| Formula | Space group | Case | Functional | Surface energy γ of the (101) face with its energetically favored termination [J/m²] | Work function of the most stable (101) termination [eV] |
|---|---|---|---|---|---|
| WTi4C5 | C2/m | face: (1 0 1) | r2SCAN | 1.63 | 3.90 |